Sn on Si's site next to interstitial O in alpha-quartz SiO2 (P3221) (charge +2, spin 1, about C1 symmetry) was studied in PBEsol on HSE06 geometries, where its total net spin on oxygen atoms equals 1.98 electrons, its total net spin on silicon atoms equals 0.03 electrons and its total net spin on tin atoms equals 0.00 electrons. Within r²SCAN on HSE06 geometries, vanadium (V, which isn't a vacancy) on Zn's site in wurtzite ZnO (P63mc) (charge +2, spin 1/2, about Cs symmetry) is found to have a total net spin on oxygen atoms of 0.04 electrons, a total net spin on vanadium atoms of 0.94 electrons and a total net spin on zinc atoms of 0.02 electrons. A native oxygen interstitial (Oᵢ) in monoclinic zirconium(IV) oxide (P2₁/c, no. 14) (charge state -1, total spin 1/2, approximate point group C1) was studied in DD-PBE0 on HSE06 geometries (remark: this charge is never the stable one), where its total net spin on oxygen atoms equals 1.04 electrons and its total net spin on zirconium atoms equals -0.04 electrons. A vacancy on the oxygen sublattice (V_{O}) in cubic yttrium sesquioxide (charge state +1, total spin 1/2, approximate point group C1) was studied in r²SCAN on HSE06 geometries, where its total net spin on oxygen atoms equals 0.27 electrons and its total net spin on yttrium atoms equals 0.73 electrons.